Simulation summary

Calculations on a C_Al-F_O pair in corundum (Al₂O₃) (charge +3, spin 1/2, about C1 symmetry, nucleus: O with 4 Al at 1.87 to 2.06 Å, 2.43 Å from the atom with the most spin) with DD-PBE0 on HSE06 geometries yield a ¹⁷O isotropic hyperfine coupling constant of -25.0 MHz, an anisotropic ¹⁷O hyperfine coupling constant b (A∥ = a + 2b) of -24.8 MHz and an atomic spin population (Voronoi partitioning) of 0.140 electrons.

With DD-PBE0 on HSE06 geometries, we obtain for the Ga_Zr defect in monoclinic ZrO₂ (P2₁/c) (charge +2, spin 3/2, about C1 symmetry, nucleus: O with 1 Ga at 1.92 Å and 3 Zr at 2.22 to 2.47 Å, 3.25 Å from the atom with the most spin) (remark: a lower, rearranged state exists) a ¹⁷O isotropic hyperfine coupling constant of -2.71 MHz, an anisotropic ¹⁷O hyperfine coupling constant b (A∥ = a + 2b) of -3.03 MHz, a ¹⁷O quadrupolar coupling constant C_Q of -2.79 MHz and an atomic spin population (Voronoi partitioning) of 0.052 electrons.